Computed values

| compound | case | theory | remark | most negative segregation energy among the sites, from the most stable site in bulk Ru (negative = attractive) [eV] |
|---|---|---|---|---|
| Al guest atoms at the symmetric (11-21)[1-100] tilt boundary of hcp Ru | 1.19 solute atoms per nm² | PBEsol | the same calculation in r2SCAN missed its lab check | -0.60 |